Within r²SCAN+U, KSr2NpO5 (Immm) is found to have a nearest-neighbour Np–O distance of 2.12 Å, a nearest-neighbour Sr–O distance of 2.41 Å and a nearest-neighbour K–O distance of 3.13 Å.
Cu2Cr2O7 (C2/c) was studied in r²SCAN+U, where its Cu magnetic moment equals 0.50 Bohr magnetons and its Cr magnetic moment equals -0.63 Bohr magnetons.
Co4Ni (Immm) was studied in r2SCAN, where its saturation magnetization equals 1.76 T and its spin polarization ratio at the Fermi level equals -70 %. Experiment gives Ni0.2Co0.8 (alloy, hcp, P63/mmc) a saturation magnetisation of 1.635 T.
Mo3AuN (Pm-3m) was studied in r2SCAN, where its Mo 4d contribution to N(E_F) in states per eV per Mo atom equals 1.15, its Au 5d contribution to N(E_F) in states per eV per Au atom equals 0.24 and its N 2p contribution to N(E_F) in states per eV per N atom equals 0.13.